Calculated properties

formula & case & theory & remark & stable charge state at the a-InGaZn4O7 VBM [e] & defect charge state with the Fermi level at the conduction band edge of amorphous InGaZn4O7 [e] \\
\hline
interstitial F near the a-Al2O3/a-InGaZn4O7 interface & z = 5.3 Å into a-Al2O3 (z = 0 at interface 1), nearest bonded atoms 2 Al at q = +1 and 1 Al at q = -1 & HSE06 & one site in one model; shallow levels aren't counted; includes a wider rearrangement of the stack; its depth differs with its charge & 1 & -1 \\
Ga_Hf point defect close to the interface of amorphous HfO2 on amorphous InGaZn4O7 & 1.0 Å from interface 1 in a-HfO2, coordinated by 7 O & HSE06 & one site in one model; shallow levels aren't counted; includes a wider rearrangement of the stack & 1 & -1 \\